| Crystal | Symmetry | Case | Method | Result |
|---|---|---|---|---|
| MgZr$_{12}$C$_{8}$O$_{8}$ | R$\bar{3}$m, #166 | - | r²SCAN | theoretical density 5.78 g/cm3; signed distance to the hull of all other phases (positive above) 121 meV atom⁻¹; cohesion energy 7.32 eV per atom; N(E$_{F}$) 0.09 per eV per atom |
| Cu2TaO4 | P-1 | - | r2SCAN+U+rVV10 | calculated minimum vertical gap between the valence and conduction bands 1.05 eV |
| chalcopyrite AgAlS$_{2}$ | I$\bar{4}$2d, #122 | - | HSE | hole Fermi surface complexity factor (HSE06) 5.2; m$_{h}$* in the lightest direction (HSE06) 1.72 m0; largest principal hole effective mass (HSE06) 2.83 m0; smallest HSE06 direct gap between the top two valence bands near the band edge 0.25 eV; assured hole Fermi surface complexity factor (HSE06) 1.2; assured m*$_{DOS}$,h (HSE06) 2.21 m0 |
| Pt$_{3}$Pb$_{2}$ | Pnma, #62 | - | r²SCAN | shear modulus 21 GPa; Young's modulus of elasticity 60 GPa |
| Sn$_{3}$O$_{2}$Br$_{2}$ | C2/m, #12 | - | r2SCAN+rVV10 | theoretical density 5.39 g/cm3; signed distance to the hull of all other phases (positive above) 53 meV atom⁻¹; cohesion energy 3.86 eV per atom |
| Ag$_{4}$In$_{4}$(TeO$_{4}$)(SO$_{4}$)$_{7}$ | Cm, #8 | (010) facet | r²SCAN | γ$_{surf}$ 0.8 J m⁻² |
| LaBiTiO$_{6}$ | P312, #149 | - | r2SCAN+rVV10 | shear modulus 49 GPa; Young's modulus of elasticity 130 GPa |
| PrB2C2 | P4/mbm | - | r²SCAN | compression modulus 175 GPa |
| NiRh$_{2}$Zn | Fm$\bar{3}$m, #225 | - | r²SCAN | mean atomic volume 13 Å3/atom |
| Ta$_{4}$SeS | P4/nmm, #129 | - | DFT-LDA | shear modulus 60 GPa; Young's modulus of elasticity 152 GPa |
| Lu$_{2}$Ni$_{2}$O$_{7}$ | Fd$\bar{3}$m, #227 | (211) facet, no spin | r²SCAN | work function 5.3 eV |
| LaOF | Pnma | interstitial Na | the study of a defect (r2SCAN, against HSE06's band edges, with one trapped carrier's self-interaction removed) | defect formation energy (DFE) with E$_{F}$ at the center of the band gap, under defect-favoring growth conditions 1.69 eV; interstitial incorporation energy of sodium from its elemental phase, with the Fermi level at the centre of the band gap 1.69 eV |
| Cs$_{4}$MgI$_{6}$ | R$\bar{3}$c, #167 | - | r²SCAN | compression modulus 10 GPa |
| FeAlSi | I4mm | - | r²SCAN | theoretical density 5.08 g/cm3; signed distance to the hull of all other phases (positive above) 39 meV atom⁻¹; cohesion energy 4.54 eV per atom; N(E$_{F}$) 0.18 per eV per atom |
| B19 WIr | - | (100) facet | r²SCAN | work function 5.0 eV |
| BiCu$_{2}$SbSe$_{2}$S$_{2}$ | Pmn2$_{1}$, #31 | - | HSE | calculated minimum vertical gap between the valence and conduction bands 1.56 eV |